compound & case & theory & remark & electron affinity (from the bulk band edge, face with the higher vacuum level) [eV] & electron affinity (from the bulk band edge, face with the lower vacuum level) [eV] \\
\hline
a free-standing (011) film of 5 cation layers cut from non-polar orthorhombic (Pbcn) Hf0.5Zr0.5O2 & indexed on a 4.9 × 5.7 × 5.2 Å cell, Hf and Zr in alternate planes, bare & HSE06 on r2SCAN+rVV10 geometries & not checked against measurements; it may have no barrier to the lower form; only metastable; the k-mesh can miss a band edge & 1.36 & 1.06 \\